DFT results

cubic InZn₃Co₈Mn₄ (Pm3̄m) was studied in r²SCAN, where its net magnetic moment μ equals 1.46 Bohr magnetons per atom. Within HSE, Fe substituting for Cr in Cr6AlP (Pm-3) (1 in 24) is found to have a ΔE_sub of 0.92 eV. monoclinic Au₂Ir₂Rh₃RuMg₈ (Pm) was studied in r²SCAN, where its E_form equals -0.43 eV atom⁻¹. Within r²SCAN, InCuBi (F-43m) is found to have a V/N of 23.7 Å^3/atom. Within r2SCAN+SOC, the (0 1 0) surface plane of triclinic Al₂In₂AsSb₃ (P1) (8.8 Å slab) (remark: doubtful: it includes the strain energy of another functional's geometry) is found to have a surface formation energy of 0.52 J/m2. hexagonal AuYSi (P6₃mc) was studied in HSE, where its mean density of states in a window of roughly ±0.2 eV centred on E_F equals 0.338 states/eV per atom. Within DFT-LDA, Au_{Al} in B2 AlRu (Pm3̄m) (substituted fraction x = 1/16) is found to have a ΔE_sub of 2.65 eV. The (0 0 1) surface plane of tetragonal LiCsCl₂ (P4/nmm) (9.4 Å slab) was studied in GGA-PBEsol, where its ionisation energy equals 6.05 eV. Within EAM (force field), the (110) surface of Fe2Pt5Ni3 (P4/mmm) (7.6 Å film) is found to have a surface formation energy of 2.56 J/m2. Pt_{Ir} in tetragonal IrNbTa₂ (P4₂/mmc) (substituted fraction x = 1/8) was studied in r2SCAN+D3(BJ), where its ΔE_sub equals 0.17 eV. tetragonal CrHf₂Si₂ (P4/mbm) was studied in r²SCAN, where its mean density of states in a window of roughly ±0.4 eV centred on E_F equals 0.450 states/eV per atom. The (0 1 0) surface plane of orthorhombic AlGaAsSb (Pmm2) (18.8 Å slab) was studied in WC, where its electron affinity (EA) equals 4.02 eV.